Computed values

Q: What does r2SCAN ΔSCF on r2SCAN+rVV10 geometries give for an N atom (in C7H18NSi, which has no bond to the surface; bonded to H, 2 C and Si; donating an H bond to O) of reacted trimethyl(pyrrolidino)silane (turned into C7H18NSi (with H from the slab, with no bond to the surface)) on TiN(111), with a full layer of O in the places of the next N, and H on one O in three (coverage 1.08 per nm²) (remark: its lab check passed, but had no case like this; an idealized termination; other products may be lower)?
A: The N 1s BE shift from the substrate line (initial-state part only) is 2.46 eV.

Q: What does r2SCAN ΔSCF give for N on Ge's site next to a vacancy of Ge in diamond-cubic Ge (Fd-3m) (at the measured lattice, charge -3, atom: N with 3 Ge at 1.95 to 1.96 Å, part of the defect) (remark: such values missed their lab check; one k-point can split like atoms by about 0.3 eV)?
A: The initial-state component of the N 1s XPS chemical shift, referenced to nitrogen substituting for germanium in the -1 charge state is -0.08 eV.

Task: estimate the r2SCAN ΔSCF on r2SCAN+rVV10 geometries result for an N atom (in F4H2MoN; bonded to 2 H and Mo) of the adsorbed product of the step N-MoF5* + NH3 → N-MoF4(NH2)* + HF (earlier: MoF6 binds at N-H and loses F as HF) on β-Si3N4(0001) with 6.0 NH2 and 6.0 NH per nm² (coverage 0.67 per nm²) (remark: its lab check passed, but had no case like this; the product may have lower forms).
Answer: N 1s BE shift from the substrate line (initial-state part only) 1.22 eV

Task: estimate the r2SCAN ΔSCF on r2SCAN+rVV10 geometries result for an N atom (bonded to 2 C and Hf) of intact adsorbed Hf(NEtMe)4 on clean Ru(0001) (surface concentration Γ = 0.63 nm⁻²) (remark: not checked against measurements).
Answer: initial-state part of the N 1s shift (relative to N bonded to 2 C and Hf in gaseous Hf(NEtMe)4, after adding the adsorbate-free surface's work function) 1.75 eV

Task: estimate the r2SCAN ΔSCF on r2SCAN+rVV10 geometries result for an N atom (bonded to N and O) of intact adsorbed N2O on amorphous HfO2 with 6.7 OH per nm² (coverage 0.84 per nm²) (remark: not checked against measurements; one small patch, and a learned potential made the glass; functionals disagree widely).
Answer: initial-state part of the N 1s shift (relative to N bonded to N and O in gaseous N2O) 0.29 eV

Task: estimate the r2SCAN ΔSCF on r2SCAN+rVV10 geometries result for an N atom (in C5H9N2, which has no bond to the surface; bonded to 3 C; one of 2 alike) of reacted 1,3-dimethylimidazol-2-ylidene (turned into C5H9N2 (with H from the slab, with no bond to the surface)) on OH- and H-passivated Si(100)-2×1 (one of each per dimer, OH lining one side of the row and H the other) (surface concentration Γ = 0.85 nm⁻²) (remark: not checked against measurements; other products may be lower).
Answer: initial-state part of the N 1s shift (relative to N bonded to 3 C in gaseous IMe) 2.30 eV

Task: estimate the PBEsol ΔSCF on HSE06 geometries result for an N atom (bonded to 3 Si at 1.67 to 1.84 Å; 1.8 Å from the defect's centre; 1.8 Å into the amorphous Si3N4 from the interface) at a Si dangling bond (backed by two N and one O) (charge 0; spin moment 1 μB; 0.7 Å into the amorphous Si3N4 from the interface) in a stack of SiO2 with an underlying Si3N4 layer (remark: atoms' shifts narrowly missed their lab check; one small model of the interface).
Answer: ΔE_B^initial(N 1s) vs. the same atom without the defect 0.09 eV and final-state contribution to the N 1s core-level shift relative to the same atom without the defect -0.13 eV

Task: estimate the r2SCAN ΔSCF on r2SCAN+rVV10 geometries result for an N atom (bonded to 2 C and Si, and to Co of the surface; one of 2 alike) of intact adsorbed SiMe2(NMe2)2 on clean Co(0001) (surface concentration Γ = 1.19 nm⁻²) (remark: not checked against measurements).
Answer: initial-state part of the N 1s shift (relative to N bonded to 2 C and Si in gaseous SiMe2(NMe2)2, after adding the adsorbate-free surface's work function) 3.15 eV

Task: estimate the r2SCAN ΔSCF result for a defect pair of the N self-interstitial and S replacing N (N_i–S_N) in 2H-aluminum nitride (charge 0, atom: N with 1 S at 1.67 Å and 3 Al at 1.80 to 2.10 Å, 1.7 Å from the defect) (remark: such values missed their lab check).
Answer: N 1s initial-state CLS vs. defect-free bulk -0.13 eV

Task: estimate the r2SCAN ΔSCF on r2SCAN+rVV10 geometries result for an N atom (bonded to 2 C and Si, and to Ta of the surface) of intact adsorbed SiMe3(NMe2) on structurally distorted (100)-oriented cubic TaN with a bare surface (surface concentration Γ = 0.65 nm⁻²) (remark: its lab check passed, but had no case like this; the thin slab distorts; the surface is metastable, as it has a lower form; the slab is probably too thin, so it may be 0.4 eV off; at best metastable, as a reacted form is lower).
Answer: N 1s BE shift from the substrate line (initial-state part only) 0.75 eV